1. glassy In<sub>2</sub>O<sub>3</sub>, In atom (bonded to 6 O at 2.07 to 2.52 Å), quenched, defect-free, sample ID 6: r²SCAN with semicore states (remark: such values missed their lab check, which had only other elements; a learned potential made the glass) C_Q (e²qQ/h) of ¹¹⁵In 178 MHz
2. indium vacancy near the Al<sub>2</sub>O<sub>3</sub>/In<sub>0.5</sub>Ga<sub>0.5</sub>As(110) interface, in In<sub>0.5</sub>Ga<sub>0.5</sub>As, 7.0 Å off interface 2, lower face (110) of In<sub>0.5</sub>Ga<sub>0.5</sub>As against Al<sub>2</sub>O<sub>3</sub>, bonded to 4 As: DFT (r2SCAN) (remark: one site in one model; a metastable level in HSE06; the defect moves or rebonds away from this site; the same calculation in HSE06 missed its lab check) E<sub>t</sub> − E<sub>v</sub> (+3/+2), In<sub>0.5</sub>Ga<sub>0.5</sub>As 0.12 eV
3. HfO<sub>2</sub> with an interfacial layer of SiO<sub>2</sub> on Si<sub>0.75</sub>Ge<sub>0.25</sub>(001) strained to match silicon, added S atom (bonded to 1 Si at 2.04 Å; 0.4 Å into the amorphous SiO2 from the Si0.75Ge0.25/SiO2 interface at the channel's upper face) at a Si dangling bond (backed by one Ge, one O and one Si) with added S (charge -1; 0.2 Å into the Si0.75Ge0.25 from the Si0.75Ge0.25/SiO2 interface at the channel's upper face) in a stack: PBEsol ΔSCF on HSE06 geometries (remark: atoms' shifts narrowly missed their lab check; one small model of the interface; the alloy is an ordered stand-in) S 2p3/2 core-level energy below the Si<sub>0.75</sub>Ge<sub>0.25</sub> valence band maximum, with one-point calibration to experiment 159.94 eV
4. Ga_Al defect near the interface between amorphous Al<sub>2</sub>O<sub>3</sub> and the amorphous InGaZn<sub>4</sub>O<sub>7</sub> beneath it, z = 1.8 Å into a-Al<sub>2</sub>O<sub>3</sub> (z = 0 at interface 2), bonding neighbors: 5 O: hybrid DFT (HSE06) (remark: one site in one model; the glass itself may hold the carrier; involves a charge at which the stack's own anions bond to each other; not converged with the cell's size; this method missed its lab check; includes rebonding) offset ΔQ of the potential energy minima in the configuration coordinate diagram, +2/0 10.7 amu^½ Å
5. tetragonal (P42/nmc) Hf0.5Zr0.5O2 with Ba on 6.25% of the cation sites and compensating vacancies on 3.12% of the O sites, clamped to the polar phase's (111) plane at +2% biaxial strain, in its own lowest orientation, one quasi-random Hf15Zr15Ba2O62 cell: DFT (r2SCAN) (remark: not checked against measurements; the tetragonal cell is distorted, and is tetragonal only on average) median of the three pseudocubic lattice parameters 5.193 Å
6. gold (Au) [Fm-3m, cubic], S<sub>Au</sub>: RPBE (remark: the same calculation in PBEsol missed its lab check) relaxation volume 3.3 Å^3, rate of change of formation energy with (111) in-plane biaxial tensile strain -14 meV/%, rate of change of the formation energy with uniaxial-stress tensile strain along [100], lowest value over orientations -2 meV/%, highest slope of formation energy vs. tensile strain among defect orientations, uniaxial stress along [100] -1 meV/%
7. adlayer of chd on Al/Ru-terminated RuAl(110), 1.77 nm² cell, chd: 1,3-cyclohexadiene: rev-vdW-DF2 (remark: not checked against measurements; lies above a mixture of thinner and denser layers in rev-vdW-DF2) mean energy of adsorption per adsorbed species at 2.8 nm⁻² (more negative = stronger binding, zero = unbound) -1.71 eV
8. H<sub>2</sub>O adsorbed on the (10-11) facet of Ni<sub>2</sub>Al<sub>3</sub> with Al as the terminating layer: RPBE//rev-vdW-DF2 (remark: the same calculation in rev-vdW-DF2 missed its lab check on binding energies) harmonic Gibbs free energy of adsorption at 10 Pa and 200 °C 0.66 eV, harmonic Gibbs free energy of adsorption at 10 Pa and 300 °C 0.87 eV, harmonic Gibbs free energy of adsorption at 10 Pa and 400 °C 1.08 eV